Crystal & Symmetry & System & Functional & Remark & Result \\
\hline
rutile magnesium difluoride & P4$_2$/mnm, #136 & Pt interstitial & G0W0 from r2SCAN + r2SCAN relaxation energies & a lower state may be missing; spin-orbit coupling matters here, and is left out; less sure for a partly filled d or f shell; the host's gap may be too narrow; not converged with the cell's size; not checked against measurements & charge-state transition level (+/0) referenced to the VBM 6.97 eV \\
germanium vacancy close to the interface between SiO$_2$ and Si$_{0.5}$Ge$_{0.5}$(001) strained to the Si lattice constant & - & 3.3 angstroms inside the Si$_{0.5}$Ge$_{0.5}$ from interface 2, at a site with 2 Ge and 2 Si bonds & HSE & one site in one model; a nearby site is lower; a lower state of another sort isn't counted; not converged with the cell's size; this method missed its lab check & Hubbard U of the defect level, U_eff, with q = 0 as the middle charge state 0.22 eV \\
single Co adatom on Cu(111) with Mo in a quarter of its top layer & - & - & GGA-PBEsol & the same calculation in r2SCAN+rVV10 missed its lab check on metal adatoms; functionals disagree on its spin; the added element's arrangement is assumed & E$_b$ of the adatom relative to the free atom (negative = bound) -4.310 eV \\
Si$_3$Ge (P-4m2) with a substitutional Tl concentration of 7.5×10²⁰/cm³ (6.25% of Ge lattice sites) & - & long-range-ordered alloy, regularly spaced neutral dopants, constrained to the pristine r2SCAN cell & r²SCAN & not checked against measurements & Δ(E$_{VBM}$ − E$_F$) on switching on spin-orbit coupling for the pristine host in the rigid-band approximation (RBA) at the same p-type carrier density 0.036 eV \\
oxidation of the Ge–Si bond in Ge(SiH$_3$)$_2$(OH)-SiH$_3$ (a cluster model of SiGe) by aqueous H$_2$O$_2$ in the presence of NH$_3$ & - & 3 extra explicit H2O, preassociated etchant at 1 mol/L, multistep oxidation & LC-ωPBE-D3(BJ)/SMD//B3LYP-D4 & this method missed its lab check & complexation free energy at 25 °C (reactant complex minus separated reactants) 15.0 kJ mol⁻¹; ΔG‡(TS1) vs. separated reactants (Si–O formation + H transfer, 25 °C) 49.8 kJ mol⁻¹; ΔG of the pre-cleavage intermediate measured from the separated reactants at 25 °C 45.3 kJ mol⁻¹; Gibbs energy of the second transition state relative to the separated reactants (Ge-O forms, Ge-Si breaks and O-O breaks, 25 °C) 80.2 kJ/mol; free energy of the product complex with respect to the isolated reactants at 25 °C -409.5 kJ mol⁻¹ \\
Ir(100) bearing a Cp adlayer & - & in-plane cell area 1.86 nm² & RPBE//rev-vdW-DF2 & not checked against measurements; a forced packing, past saturation & adsorbate formation energy averaged over the layer, 3.8 nm⁻², with chemical potentials set by CH$_4$(g) and H$_2$(g) 6.13 eV; adsorbate formation energy averaged over the layer, 4.3 nm⁻², with chemical potentials set by CH$_4$(g) and H$_2$(g) 6.57 eV; adsorbate formation energy averaged over the layer, 4.8 nm⁻², with chemical potentials set by CH$_4$(g) and H$_2$(g) 7.05 eV \\
hydroxylated (0001) surface of α-Al$_2$O$_3$ with a bridging OH density of 15.3 nm⁻² & - & Ru atom (in a molecule with no bond to the surface; bonded to 7 C) of intact adsorbed tricarbonyl(2,3-dimethylbutadiene)ruthenium, coverage = 0.73/nm2 & r2SCAN ΔSCF on r2SCAN+rVV10 geometries & its lab check passed, but had no case like this; its calibration, in a metal, may not carry over; less sure for a transition metal in a compound & Ru 3d5/2 BE (vs. E$_{vac}$ of the adsorbate-free surface, one-point calibration to experiment) 286.13 eV \\
AlH(CH$_3$)F adsorbed on the Al/Ru-terminated RuAl(110) surface & - & - & rev-vdW-DF2 & some starts fell apart, so it may be short-lived & Al–F bond length in the adsorbate 1.83 Å; Al–H bond length in the adsorbate 1.93 Å \\
gas-phase dissociative electron attachment e⁻ + ZrCl4(NCMe) → ZrCl3(NCMe)⁻ + Cl & - & NCMe: acetonitrile & r2SCAN-D4//ωB97X-D3(BJ) & not checked against measurements & E$_{th}$ (thermochemical, 0 K) 1.74 eV \\
gaseous ZnCl(Me-amd) & - & name: chloro(N,N'-dimethylacetamidinato)zinc & binary-encounter-Bethe (BEB) theory on G0W0 levels//ωB97X-D3(BJ) & not checked against measurements & electron energy at which the ionization cross section peaks 80 eV \\
extra F atom at an interstitial site near the amorphous HfO$_2$/amorphous InGaZn$_4$O$_7$ interface & - & 0.4 Å into a-InGaZn$_4$O$_7$ from interface 2, 2 Hf neighbours at q = +1, 1 Hf neighbours at q = -1, E$_F$ = E$_{VBM}$(a-InGaZn$_4$O$_7$), vs. F$_2$ molecules & HISS & one site in one model; includes a wider rearrangement of the stack; the defect moves or rebonds away from this site; not converged with the cell's size; not checked against measurements & formation energy of the 0 charge state -0.59 eV \\
ligand exchange [La(C$_2$H$_4$NO$_2$)(H$_2$O)$_8$]²⁺ + C$_2$H$_4$NO$_2$⁻ ⇄ [La(C$_2$H$_4$NO$_2$)$_2$(H$_2$O)$_5$]⁺ + 3 H$_2$O in aqueous medium & - & ligand, in any protonation state: glycinate & PBE0-D3(BJ)/SMD//B3LYP-D4 with no outer waters & the same calculation in ωB97M-V/SMD missed its lab check; the method's mean absolute error on like measurements is 10.0 log units & binding constant expressed as log10 K at 25 °C 9.2 \\